First-principles data

Task: estimate the rVV10 result for Tl2H2TeSe (P-1) (remark: doubtful: it relaxed to a cell whose proportions differ from the given one's by over 8%).
Answer: directional harmonic mean hole mass ⟨1/mh*⟩⁻¹ 1.923 mₑ, shear modulus (VRH average) 5.93 GPa, E_VRH 14.92 GPa, maximum phonon frequency at Γ (simulation cell) 4232 1/cm, alloy formation enthalpy from the P-1 parent compounds TlHSe and TlHTe 4.103 meV/atom and Poisson's ratio νH in the Hill approximation 0.258

Q: What does DFT (r2SCAN) give for CsLiSnBr4Cl2 (C2) (-3% biaxial strain in the (001) plane)?
A: The volume per atom is 35 Å^3/atom.